Simulation summary

According to PBEsol, neutral interstitial N in Mo2Ir3Rh3 [No. 187] (simulation box of 24 atoms) has a near-Fermi-level density of states (DOS, window half-width ≈ 0.4 eV) of 0.766 states/eV per atom. According to r2SCAN, CaMgTl2Al [No. 22] has a near-Fermi-level density of states (DOS, window half-width ≈ 0.4 eV) of 0.267 states/eV per atom.